DFT results

Q: What does r2SCAN meta-GGA give for intermetallic FeCo2Ni (P-3m1)?
A: The density is 8.66 g/cm³, the energy above competing phases is 84 meV/atom, the cohesive energy is 4.73 eV/atom and the states at Fermi level is 0.82 per eV per atom.